ErTiSi (P4/nmm), +1.6% biaxial strain in the (110) plane
functional: HSEsol
magnetization M: 1.40 μ_B/atom

HfPd (P4/nmm)
functional: DFT-HSE06
cell volume per atom: 18.3 Å³ per atom